Formula  Symmetry  System  Functional  Remark  Solution energy (against bulk Nb and bulk Zr) [eV]
ZrB2  P6/mmm  Nb_Zr  RPBE on r²SCAN geometries  not checked against measurements; may not be converged with the cell's size  0.81